Calculated properties

Crystal	Symmetry	System	Method	Result	measured
orthorhombic RuCu3Al8	C222, no. 21	+2% (010) biaxial strain	DFT (LDA)	lattice constant a 4.973 Å; lattice constant b 8.215 Å; lattice constant c 8.649 Å; density 4.771 g/cm³; mean distance to the nearest neighbour 2.518 Å; shortest distance from Ru to its first shell of neighbours 2.486 Å	-
BaSrTi2O6	Amm2	-4.5% uniaxial strain along [001]	DFT-PBEsol	lattice constant a 7.961 Å; lattice constant b 5.625 Å; lattice constant c 5.354 Å; density 5.772 g/cm³; mean distance to the nearest neighbour 2.097 Å; shortest distance from O to its first shell of neighbours 1.940 Å	-
tetragonal Cs2PbHgBr6	P4/mmm, no. 123	pressure: 1.5 GPa	DFT-PBE	lattice constant a 5.764 Å; lattice constant c 11.30 Å; density 5.100 g/cm³; mean distance to the nearest neighbour 3.037 Å	-
rhombohedral Li2TaNbO6	R-3, no. 148	pressure: 6 GPa	DFT-PBEsol	lattice constant a 5.093 Å; lattice constant c 13.60 Å; density 6.257 g/cm³; mean distance to the nearest neighbour 1.943 Å; shortest distance from Ta to its first shell of neighbours 1.971 Å; longest distance from Ta to its first shell of neighbours 1.971 Å	-
Mo2SSe2Te	P3m1	at 2 GPa	PBE+D3(BJ)	lattice constant a 3.274 Å; lattice constant c 12.56 Å; density 7.259 g/cm³; mean distance to the nearest neighbour 2.513 Å; shortest distance from Te to its first shell of neighbours 2.690 Å; longest distance from Te to its first shell of neighbours 2.690 Å	-
orthorhombic NiAuSn8	C222, no. 21	-1% (001) biaxial strain	DFT (LDA)	lattice constant a 6.273 Å; lattice constant b 11.22 Å; lattice constant c 6.402 Å; density 8.880 g/cm³; mean distance to the nearest neighbour 2.679 Å; shortest distance from Ni to its first shell of neighbours 2.655 Å	-
orthorhombic In3AlN2Sb2	Pmm2, no. 25	uniaxial [010] strain of -1.6%	DFT-PBEsol	lattice constant a 3.298 Å; lattice constant b 4.220 Å; lattice constant c 12.56 Å; density 6.107 g/cm³; mean distance to the nearest neighbour 2.263 Å; shortest distance from Sb to its first shell of neighbours 2.691 Å	-
MgGeN2	P3m1	+3% biaxial strain in the (0001) plane	DFT-PBEsol	lattice constant a 3.305 Å; lattice constant c 5.289 Å; density 4.146 g/cm³; mean distance to the nearest neighbour 1.898 Å; shortest distance from Ge to its first shell of neighbours 1.768 Å; longest distance from Ge to its first shell of neighbours 1.768 Å	unstrained MgGeN2 (Pna21): density = 4.41 g/cm³ (X-ray density, X-ray powder diffraction)
orthorhombic In2GaP3	Imm2, no. 44	uniaxial [100] strain of -0.75%	DFT (LDA)	lattice constant a 3.981 Å; lattice constant b 12.06 Å; lattice constant c 5.721 Å; density 4.744 g/cm³; mean distance to the nearest neighbour 2.399 Å; shortest distance from P to its first shell of neighbours 2.336 Å	-
LiAgB2	P-6m2	at 6 GPa	DFT-PBE	lattice constant a 4.043 Å; lattice constant c 3.129 Å; density 5.114 g/cm³; mean distance to the nearest neighbour 1.950 Å	-
Sc3InN4	R-3m	at 10 GPa	DFT-PBEsol	lattice constant a 3.161 Å; lattice constant c 30.62 Å; density 5.748 g/cm³; mean distance to the nearest neighbour 2.213 Å; shortest distance from Sc to its first shell of neighbours 2.194 Å; longest distance from Sc to its first shell of neighbours 2.223 Å	-
hexagonal Eu5Ag19B6	P6/mmm, no. 191	-	PBE+U	lattice constant a 5.914 Å; lattice constant c 18.56 Å	-